Calculations on an O atom (bonded to 3 Ga and 1 Zn; 3.44 Å from the defect) at interstitial H (charge -1; as H on metal; nearest metals Zn at 1.6 Å, Zn at 1.7 Å, In at 3.2 Å, In at 3.2 Å and Ga at 3.3 Å) in amorphous InGaZnO4 with r²SCAN (remark: not checked against measurements; a learned potential made the glass; usually not the lowest form at this charge; without the cell's charged background, about 0.2 eV higher per unit of positive charge; with the core hole its sign may differ) yield an O 1s binding energy shift without final-state effects, relative to the O average in the defect-free film of 0.65 eV and an initial-state O 1s core-level binding energy shift relative to the same atom in the defect-free structure of 0.04 eV.